Calculated properties

HSE12 gives MoW2Nb(110) surface (F-43m, #216) (11.2 Å slab) a work function of 4.72 eV.

GGA-PBEsol predicts that the (10-10) surface of WRh3 (P63/mmc) (4.7 Å film) has a work function of 5.07 eV.

BLYP gives a slab cut parallel to the (11-20) plane of titanium monoselenide (slab thickness of about 8 Å) a work function of 3.53 eV.

rev-vdW-DF2 predicts that PtY2Si(010) surface (Amm2, #38) (9.9 Å slab) has a work function of 3.76 eV.

r²SCAN gives the (001) surface of CoCu2 (P2/m) (6.2 Å film) a work function of 5.17 eV.

MS1 predicts that Au2Sr4N(100) surface (I4/mmm, #139) (7.6 Å slab) has a work function of 2.48 eV.

HSE predicts that Cu3Ag(110) surface (Imma, #74) (7.9 Å slab) has a work function of 4.22 eV.

HSE gives GaPd6Ca2(001) surface (C2/m, #12) (5.9 Å slab) a work function of 4.82 eV.

r2SCAN+SOC predicts that the (001) surface of LaSn (Cmcm) (6.6 Å film) has a work function of 3.03 eV.

GGA-PBEsol gives NiZrGe(010) surface (Pnma, #62) (5.8 Å slab) a work function of 4.32 eV.

r²SCAN predicts that a slab cut parallel to the (100) plane of SnRuCa (approximately 9 Å thick, indexed in the unit cell of the ordered structure) has a work function of 3.62 eV.

HSE gives a slab cut parallel to the (100) plane of dihafnium silicide (roughly 10 Å in thickness, outermost Hf sites occupied by Nb) (remark: doubtful: this k-mesh is coarse for a metal) a work function of 3.68 eV.

GGA-PBEsol predicts that FeCaO2Cl(100) surface (C2/m, #12) (14.1 Å slab) (remark: not the ground state) has a work function of 4.91 eV.

r²SCAN gives CrNb2ZrC4(11-20) surface (R3m, #160) (7.9 Å slab) (remark: doubtful) a work function of 3.63 eV.

GGA-PBEsol predicts that Zn4CuIr3(100) surface (I4/mmm, #139) (4.2 Å slab) has a work function of 4.69 eV.

WC gives OsLaGe3(100) surface (I4mm, #107) (13.2 Å slab) a work function of 3.99 eV.

MS1 predicts that Sn2ZnHf6(10-10) surface (P-62m, #189) (19.8 Å slab) has a work function of 3.98 eV.

r²SCAN predicts that Bi2Mn2Ba(100) surface (I4/mmm, #139) (4.5 Å slab) (remark: not the ground state) has a work function of 3.79 eV.

HSE predicts that a slab cut parallel to the (110) plane of IrFe4 (around 9 Å thick, {310} surface in the parent cubic setting, substitutional Mn on the outermost Fe sites) has a work function of 3.76 eV.

r²SCAN gives AlB2-type Zn2Sc(11-20) surface (6.4 Å slab) a work function of 4.24 eV.

HSE predicts that the (100) surface of cherepanovite (rhodium monoarsenide) (8.4 Å slab) has a work function of 4.94 eV.

r2SCAN-L predicts that a two-dimensional (2D) nanosheet of Ni3RhSe8 (P-3m1, #164) (1 ML) has a work function of 5.37 eV.

LDA predicts that a two-dimensional (2D) nanosheet of Co2AsTe2 (P63/mmc, #194) (layer count 3) has a work function of 4.84 eV.

r²SCAN predicts that the (101) surface of TiNb4Ge3 (I4/mcm) (11.2 Å film) has a work function of 4.09 eV.

r²SCAN gives Ga2Cu3Au6(100) surface (P-1, #2) (4.6 Å slab) (remark: doubtful) a work function of 4.78 eV.

HSE predicts that Ga2Ag7Au2(010) surface (C2/m, #12) (8.0 Å slab) has a work function of 4.29 eV.

r2SCAN+rVV10+SOC predicts that CuAgCaSi2(100) surface (I-4m2, #119) (8.2 Å slab) has a work function of 4.03 eV.

LDA gives TaCaN2(11-20) surface (R-3m, #166) (9.4 Å slab) a work function of 2.17 eV.

HSE gives the (110) surface of NbNi (P4/mmm) (9.6 Å film) a work function of 4.02 eV.

r²SCAN predicts that the (100) surface of CoPdNi (C2/m) (10.6 Å film) has a work function of 4.58 eV.

LDA gives a (110) film of MgScRhPd (about 11 Å thick) a work function of 4.26 eV.

GGA-PBEsol gives the (100) surface of Pr2O2Te (I4/mmm) (4.0 Å film) a work function of 3.08 eV.